Compound  Symmetry  System  Theory  Remark  Result  expt.
wurtzite aluminium nitride  P63mc  -  HSE06@PBE  -  calculated direct band gap 5.376 eV  band gap = 6.2 eV (wurtzite, 298 K)
monoclinic NbTi3Si3Ge  Pm  point defect Si(Ti)^{0} (site 3 of 3), 32 atoms per supercell  r²SCAN  -  N(E) within ~0.4 eV of EF 0.488 states/eV per atom  -
rhombohedral InGaSSe  R3m  two-dimensional (2D) nanosheet, 3-layer stack  rev-vdW-DF2  doubtful  IP 5.35 eV  -
cubic InGa3Sb4  P-43m  -  DFT-LDA  -  enthalpy of formation -0.10 eV per atom  -
In4Ga4AsP7  Pm  -  GGA-PBE  -  electron effective mass 0.05 m₀  -
tetragonal RuIrCo3(110) surface  I4mm  7.4 Å thick  r²SCAN  doubtful  electron work function 4.78 eV  -
orthorhombic AlGaB2N4  Amm2  -  GGA-PBE  -  enthalpy of formation -0.66 eV per atom  -
tantalum disulphide (TaS2)  -  two-dimensional (2D) nanosheet  GGA-PBEsol  -  N(E) within ~0.4 eV of EF 0.437 states/eV per atom  -